Simulation summary

With r²SCAN with spin-orbit coupling, we obtain for HgCdO2 (C2/m) an E_inv (r2SCAN, negative for inverted bands) of 2.45 eV.
With r2SCAN, we obtain for Al2O6U (P42/mnm, #136) an ε_elec from r2SCAN of 4.58.
With r2SCAN, we obtain for CdLiPS4 (I-4, #82) a largest squared coupling factor of the longitudinal thickness mode of 0.6 %, a maximum longitudinal piezoelectric strain coefficient of 5.3 pC/N, a maximum longitudinal piezoelectric constant e_33 of 0.14 C/m², a maximum effective transverse piezoelectric coefficient e31,f of 0.29 C/m², a highest longitudinal piezoelectric g constant of 74.6 mV m/N and a maximum piezoelectric energy-harvesting FOM (e31,f)²/(ε_0ε_r) of 1.2 GPa.
Calculations on Bi2O6RbSr (P4/mmm, #123) with r2SCAN yield a formation energy of -1.64 eV per atom.
Calculations on Cs2NiP2 (Cmcm) with r²SCAN+rVV10 yield a formation energy of -0.61 eV per atom.
With DD-RSH-CAM with spin-orbit coupling, we obtain for CdGeSe4Zn (I-4, #82) a computed energy gap of 2.10 eV.
Calculations on Cl6MgTi (R3, #146) with r²SCAN+rVV10 with independent particles and G0W0's gap, where absorption reaches 1 per μm yield an absorption onset (α = 1 μm⁻¹) of 4.44 eV.
Calculations on Cu3NbSe4 (I-42m) with r²SCAN+rVV10 (remark: without LO-TO splitting) yield a highest-frequency Γ mode without LO–TO splitting of 293 cm^-1.
Calculations on PbPoO3 (R3c) with r2SCAN yield a formation energy of -1.11 eV per atom.
Calculations on MgHgO2 (R-3m) with r2SCAN yield a ρ_calc of 8.00 g/cm³, a signed distance to the hull of all other phases (positive above) of -2 meV per atom and a cohesion energy of 3.65 eV per atom.
With r²SCAN+rVV10, we obtain for NiAs-type BiNi (P63/mmc, #194) a formation energy of 0.00 eV per atom. In experiments on BiNi (P63/mmc), the formation enthalpy is -7.8 kJ/mol, or -0.0404 eV/atom.
With a learned potential, harmonic, on a structure that the potential relaxed and DFT didn't, we obtain for MgV2SO9 (P4/nmm) a lowest Γ-point optical phonon frequency from a machine-learned potential (negative if imaginary) of -95 cm^-1, a highest Γ-point phonon frequency without LO-TO splitting (machine-learning potential) of 1237 cm^-1, a lowest cell-doubling zone-boundary phonon frequency (MLIP, imaginary modes shown as negative) of -175 cm^-1, an imaginary soft-mode frequency from an ML potential (most negative value, 0 if none) of -175 cm^-1 and a MLIP maximum phonon frequency of 1260 cm^-1.